Ca/Si(111) by r2SCAN with HSE06 band edges → Schottky barrier Φn 0.49 eV, Schottky barrier Φp 0.63 eV [experimental value: Ca on Si: Schottky barrier for electrons = 0.4 eV (n-type Si, polycrystalline metal, I-V)]
GaSb/In0.4375Ga0.5625As0.375Sb0.625 on GaSb(001) by HSE06+SOC → CBM of the second layer relative to the first layer -0.453 eV, VBM of the first layer relative to the second layer 0.144 eV, theoretical bandgap of the first layer 0.589 eV, theoretical bandgap of the second layer 0.280 eV
P63/mmc Na3As(0001) on Pm-3m CsPbBr3(100) by r2SCAN+rVV10 → separation work 0.80 J m-2, shortest distance across the interface 2.63 angstrom, interfacial dipole -1.91 eV
ML MoTe2 in contact with Au(100) by r2SCAN+rVV10 with HSE06 band edges (remark: this method failed a lab check: a barrier's change between two contacts, against spectra) → Schottky barrier Φn 0.676 eV, Schottky barrier Φp 0.70 eV
Zr2Cu/O-terminated diamond(110) by r2SCAN with HSE06 band edges (remark: this method failed its lab check) → Schottky barrier Φn 2.86 eV, Schottky barrier Φp 2.44 eV
Ta/AlN(10-10) by r2SCAN with HSE06 band edges (remark: this method failed its lab check) → Schottky barrier Φn 2.46 eV, Schottky barrier Φp 3.15 eV
ZnFe2O4(100) grown on KZnF3(100) by r2SCAN+rVV10 → separation work 1.64 J m-2, shortest distance across the interface 1.85 angstrom, interfacial dipole 1.68 eV
ZnGeP2(110) grown on GaP(110) by r2SCAN+rVV10 → separation work 2.04 J m-2, minimum film–substrate interatomic distance 2.33 angstrom, interfacial dipole 0.07 eV
interface between a-Ta0.9Zr0.1O2.45 and GaP by dielectric-dependent PBE0 (remark: a learned potential made the glass; this method failed its lab check) → theoretical insulator band gap 5.624 eV
cubic CdS(110)/InGaAs2(112) [zincblende (110)], fit 2 by HSE06 (remark: not checked against measurements) → VBM of the film relative to the substrate -1.44 eV, CBM of the film relative to the substrate 0.08 eV
B in place of Si at the interface of CoSi2(001) on Si(001), with half a plane of Co, 1.69×10¹⁴ per cm² by HSE06 (remark: another sort of site lies lower; the contact is strongly strained; an idealized interface; the same calculation in r2SCAN failed its lab check) → energy of the substitutional solute deep inside the Si region, relative to the primary interface site 0.38 eV, solute energy relative to the main interface site (Si site, third atomic layer on the Si side) 0.15 eV, ΔE (substituting for Si in Si atomic layer 2, relative to the main interface site) 0.00 eV, ΔE (substituting for Si in bulk CoSi2, relative to the main interface site) 1.13 eV
Ag(110) grown on Bi2Al4O9(100) by r2SCAN+rVV10 → shortest distance across the interface 2.35 angstrom, interfacial dipole 1.08 eV
amorphous Sc0.9Si0.1O1.55 on Ge by dielectric-dependent PBE0 (remark: a learned potential made the glass; this method failed its lab check) → theoretical insulator band gap 6.165 eV
amorphous Ga0.6Hf0.4O1.7 on 4H-SiC by dielectric-dependent PBE0 (remark: a learned potential made the glass) → theoretical insulator band gap 5.329 eV
B-on-Al or B-on-Ga substitutional defect at the interface of AlAs on (001) GaAs, areal density 1.56 × 10¹⁴ cm⁻² by r2SCAN → ΔE (substituting for Ga in bulk GaAs, relative to the main interface site) 0.00 eV, E(Ga site, 8th atomic layer of GaAs) − E(main interface site) 0.00 eV, energy of the Ga-site substitutional defect in the fourth atomic layer on the GaAs side, relative to the primary interface site 0.00 eV, energy at the Ga site in the second atomic layer of GaAs relative to the main interface site 0.05 eV, E(Al site, 1st atomic layer of AlAs) − E(main interface site) 0.09 eV, ΔE (substituting for Al in bulk AlAs, relative to the main interface site) 0.18 eV
Ru(0001) coating on X1 oxyorthosilicate-type La2SiO5(100) by r2SCAN+rVV10 (remark: this method failed a lab check: a work of adhesion's change between two substrates) → ideal work of separation (W_sep) 1.09 J m-2, work of adhesion Wad (at most 2γ_metal) 1.09 J m-2, contact angle θ 132 deg